Simulation summary

Experiment gives VSi2 (P6222) a formation enthalpy of -122.2 kJ/mol (hexagonal, 298 K). We ran r2SCAN meta-GGA on C40 VSi2 (P6222) and found that its E<sub>form</sub> is -0.47 eV/atom. When ordered Fe<sub>5</sub>Ge<sub>1.5</sub>Si<sub>1.5</sub> (P-62m, no. 189) is calculated with r2SCAN meta-GGA, the magnetic moment is 1.30 Bohr magnetons per atom. We ran r2SCAN meta-GGA on SrNb (P-3m1, no. 164) and found that its E<sub>form</sub> is 0.24 eV/atom. When CsBeVS3 (C2221) is calculated with r2SCAN meta-GGA (remark: the magnetic order is undecided), the maximum on-site magnetic moment is 1.59 μB, the magnetic polarization J is 0.15 T and the energy of the lowest non-ferromagnetic order relative to the ferromagnetic state is 0.0 meV per magnetic atom.